DFT results

crystal  system  method  remark  result
gaseous BH2  name: boron dihydride  ωB97M-V//ωB97X-D3(BJ)  -  adiabatic IE 8.16 eV
gaseous MnH(CO)4  name: tetracarbonylhydridomanganese  ωB97M-V//ωB97X-D3(BJ)  not checked against measurements; far from the other functionals; a ground state's spin is unsure  adiabatic IE 7.67 eV
gaseous Ir(CO)(PMe3)  name: carbonyl(trimethylphosphine)iridium  PBE0-D3(BJ)//ωB97X-D3(BJ)  not checked against measurements; includes a large, rough spin-orbit shift  adiabatic IE 6.65 eV; EA_vert 0.38 eV; electron affinity E(optimized neutral) − E(optimized anion) 0.86 eV
gaseous RhFCl  name: chlorofluororhodium  PBE0-D3(BJ)//ωB97X-D3(BJ)  not checked against measurements; a ground state's spin is unsure  adiabatic IE 10.44 eV
gaseous cyclopentanone  -  r2SCAN-D4//ωB97X-D3(BJ)  -  adiabatic IE 8.83 eV
gaseous MoO2Cl2  name: dichlorodioxomolybdenum  B2GP-PLYP-D3(BJ)//ωB97X-D3(BJ)  not checked against measurements  adiabatic IE 11.96 eV; EA_vert 1.61 eV; electron affinity E(optimized neutral) − E(optimized anion) 2.38 eV; first VDE of the corresponding monoanion 2.72 eV
gaseous WH3  name: tungsten trihydride  B2GP-PLYP-D3(BJ)//ωB97X-D3(BJ)  not checked against measurements; a ground state's spin is unsure  IE_ad (rearranged cation structure) 8.55 eV
gaseous MoO2MeCl  name: chloro(methyl)dioxomolybdenum  B2GP-PLYP-D3(BJ)//ωB97X-D3(BJ)  not checked against measurements  IE_ad (rearranged cation structure) 9.55 eV; EA_vert 1.22 eV; electron affinity E(optimized neutral) − E(optimized anion) 1.93 eV; first VDE of the corresponding monoanion 2.27 eV
gaseous SiFClBr  name: bromochlorofluorosilyl radical  ωB97M-V//ωB97X-D3(BJ)  -  adiabatic IE 7.93 eV
gaseous c-C3F6O  name: hexafluoropropylene oxide  B2GP-PLYP-D3(BJ)//ωB97X-D3(BJ)  not checked against measurements  IE_ad (rearranged cation structure) 10.61 eV; adiabatic EA with rearrangement of the anion 1.89 eV; VDE (rearranged anion) 5.02 eV
gaseous GeH3(SiH3)  name: (silyl)germane  CCSD(T)//ωB97X-D3(BJ)  not checked against measurements  adiabatic IE 9.46 eV
gaseous SbCl(NMe2)  name: chloro(dimethylamido)antimony  ωB97M-V//ωB97X-D3(BJ)  not checked against measurements  adiabatic IE 6.86 eV
gaseous CuCl(C2H4)  name: chloro(ethylene)copper  PBE0-D3(BJ)//ωB97X-D3(BJ)  not checked against measurements; the double hybrid and the other functionals disagree  adiabatic IE 9.34 eV
gaseous C7H8NO (SMILES COc1ccc([NH])cc1)  -  ωB97M-V//ωB97X-D3(BJ)  not checked against measurements  adiabatic IE 7.02 eV
gaseous IO  name: iodine monoxide  PBE0-D3(BJ)//ωB97X-D3(BJ)  -  adiabatic IE 9.75 eV
gaseous Ni(OMe)2  name: dimethoxonickel  r2SCAN-D4//ωB97X-D3(BJ)  not checked against measurements; a ground state's spin is unsure  adiabatic IE 8.58 eV
gaseous NiHF  name: fluorohydridonickel  B2GP-PLYP-D3(BJ)//ωB97X-D3(BJ)  not checked against measurements  IE_ad (rearranged cation structure) 7.58 eV
gaseous CH3C(O)OC(CH3)2  -  ωB97M-V//ωB97X-D3(BJ)  not checked against measurements  adiabatic IE 6.20 eV
gaseous YF3  name: yttrium trifluoride  ωB97M-V//ωB97X-D3(BJ)  -  adiabatic IE 12.32 eV
gaseous GaH2Br  name: bromodihydridogallium  PBE0-D3(BJ)//ωB97X-D3(BJ)  not checked against measurements  adiabatic IE 10.10 eV; EA_vert 0.34 eV; electron affinity E(optimized neutral) − E(optimized anion) 0.85 eV; first VDE of the corresponding monoanion 1.79 eV
gaseous AlH2(CF3)  name: dihydrido(trifluoromethyl)aluminium  ωB97M-V//ωB97X-D3(BJ)  not checked against measurements  IE_ad (rearranged cation structure) 9.72 eV; EA_vert 0.51 eV; electron affinity E(optimized neutral) − E(optimized anion) 0.92 eV; first VDE of the corresponding monoanion 1.71 eV
gaseous VMe  name: methylvanadium  B2GP-PLYP-D3(BJ)//ωB97X-D3(BJ)  not checked against measurements; a structure keeps a stray imaginary mode  adiabatic IE 6.66 eV
gaseous SeH(CF3)  name: hydrido(trifluoromethyl)selenium  ωB97M-V//ωB97X-D3(BJ)  not checked against measurements  adiabatic IE 9.96 eV; electron affinity E(optimized neutral) − E(optimized anion) 0.18 eV; first VDE of the corresponding monoanion 2.12 eV
gaseous NiO(OH)  name: hydroxooxonickel  PBE0-D3(BJ)//ωB97X-D3(BJ)  not checked against measurements; a ground state's spin is unsure  adiabatic IE 10.56 eV
gaseous ZrCl2I  name: dichloroiodozirconium  r2SCAN-D4//ωB97X-D3(BJ)  not checked against measurements  adiabatic IE 7.61 eV
gaseous SnF3(py)  name: trifluoro(pyridine)tin  ωB97M-V//ωB97X-D3(BJ)  not checked against measurements  adiabatic IE 7.03 eV
gaseous SbOBr2  name: dibromooxoantimony  ωB97M-V//ωB97X-D3(BJ)  not checked against measurements  IE_ad (rearranged cation structure) 8.75 eV; EA_vert 3.62 eV; electron affinity E(optimized neutral) − E(optimized anion) 4.07 eV; first VDE of the corresponding monoanion 4.37 eV
gaseous Ni(PH3)  name: (phosphine)nickel  B2GP-PLYP-D3(BJ)//ωB97X-D3(BJ)  not checked against measurements  adiabatic IE 7.22 eV; first VDE of the corresponding monoanion 0.99 eV
gaseous MgFCl  name: chlorofluoromagnesium  B2GP-PLYP-D3(BJ)//ωB97X-D3(BJ)  not checked against measurements  adiabatic IE 11.46 eV; EA_vert 0.41 eV; electron affinity E(optimized neutral) − E(optimized anion) 0.90 eV; first VDE of the corresponding monoanion 1.61 eV
gaseous ScCl(NHMe)  name: chloro(methylamido)scandium  ωB97M-V//ωB97X-D3(BJ)  not checked against measurements  adiabatic IE 6.16 eV
gaseous AsHF2  name: difluoroarsine  B2GP-PLYP-D3(BJ)//ωB97X-D3(BJ)  not checked against measurements  adiabatic IE 10.86 eV; electron affinity E(optimized neutral) − E(optimized anion) 0.79 eV; first VDE of the corresponding monoanion 2.92 eV
gaseous ReMe  name: methylrhenium  CCSD(T)//ωB97X-D3(BJ)  not checked against measurements  adiabatic IE 7.10 eV; EA_vert 0.49 eV; electron affinity E(optimized neutral) − E(optimized anion) 0.64 eV; first VDE of the corresponding monoanion 0.78 eV